In experiments on Nb2C (phase not stated), the formation enthalpy is -45.4 kcal/mol (298 K).
Q: What does DFT (LDA) give for beta-Nb2C?
A: The heat of formation is -0.57 eV per atom.

Task: estimate the DFT (PBEsol) result for YCuIn in P-62m.
Answer: heat of formation -0.47 eV per atom

Q: What does DFT (PBEsol) give for InAlB2P4 in Pmm2?
A: The transverse sound velocity vt of the polycrystalline aggregate is 4.232 km/s and the Debye temperature ΘD from the average sound velocity is 548.6 K.

Q: What does BEEF-vdW give for MgAu2Al in P4/mmm?
A: The atomic volume is 17.5 A^3/atom.

Task: estimate the DFT (r2SCAN) result for ordered Si0.5Ge0.375Sn0.125 in Pm (remark: without LO-TO splitting).
Answer: highest Γ-point phonon frequency 478 cm-1

Q: What does DFT (PBEsol) give for LiSc2TaO6 in P2_1/c?
A: The heat of formation is -3.14 eV per atom.

Task: estimate the DFT (r2SCAN) result for AlIn5N6 in R3 (remark: without LO-TO splitting).
Answer: highest Γ-point phonon frequency 636 cm-1

Q: What does hybrid DFT (HSE06) give for La2InTe in Cmcm?
A: The average DOS within approximately ±0.2 eV of the Fermi level is 0.513 states/eV per atom.